We ran DFT-r2SCAN on Zn substituting for Ga in Zr5Ga2C3 (space group C2/m) (1 in 6) and found that its density of states within about 0.4 eV of the Fermi level is 0.334 states/eV per atom.
We ran DFT-HSE06 on the point defect Ag_{Ru} in Ru2LaMgGe2 (space group P4mm) (substituted fraction x = 1/8) (remark: doubtful: it includes the strain energy of another functional's geometry) and found that its substitution energy is 2.06 eV.
We ran HISS on Co5Ta3 (space group Cmmm) and found that its density of states within about 0.4 eV of the Fermi level is 0.334 states/eV per atom.
When the neutral point defect Ti_{Sr} (site 2 of 4) in Ti8Sr5Ba3O24 (space group P4/mmm) (periodic cell with 40 atoms) is calculated with B3LYP, the net spin moment of the cell is 2 μB and the largest spin moment on one atom is 1.734 μB.
We ran MACE-MPA-0+D3(BJ) (machine-learned potential) on Sn substituting for Zr in a sheet of ZrPtSSe3 (1 in 6) and found that its substitution energy is 2.58 eV.
We ran vdW-DF-cx on an atomically thin sheet of ReWS4 (space group Pmmn) (layer number N = 1) (remark: doubtful: it includes the strain energy of another functional's geometry) and found that its formation energy is -0.68 eV/atom.
When a (010)-oriented ThLi2K2S4 surface (space group C2/m) (thickness t = 8.2 Å) is calculated with HISS, the computed band gap is 2.75 eV.
We ran DFT-HSE06 on Ni4Co2Fe3Mn (space group Pmm2) (remark: doubtful: it relaxed to a cell whose proportions differ from the given one's by over 8%) and found that its volume is 12.2 Å³/atom.
When K5Li3O4 (space group P-43m) is calculated with MACE-MPA-0 (machine-learned potential) (remark: doubtful: the cell and its end members may not have kept one structure), the energy of mixing from Li2O and K2O in the Fm-3m structure is 298.6 meV/atom.
When Fe substituting for Mn in Mg3MnO4 (space group Cmmm) (1 in 8) is calculated with r2SCAN+rVV10, the net spin moment of the cell is 1 μB and the largest spin moment on one atom is 4.334 μB.
When Ti3Mo2Co (space group P4/mmm) is calculated with DFT-r2SCAN, the lattice constant a is 3.096 Å, the lattice constant c is 9.338 Å, the density is 7.319 g/cm³, the mean distance to the nearest neighbour is 2.674 Å and the mean distance from Ti to its 8 nearest neighbours is 2.686 Å.
When AlRh2Nb (space group P4/mmm) is calculated with PET-OMat-S (machine-learned potential), the elastic constant C44 is 112.2 GPa, the Poisson's ratio (Hill average) is 0.291, the longitudinal speed of sound in a polycrystal is 6.068 km/s, the transverse speed of sound in a polycrystal is 3.293 km/s and the elastic Debye temperature is 446.0 K.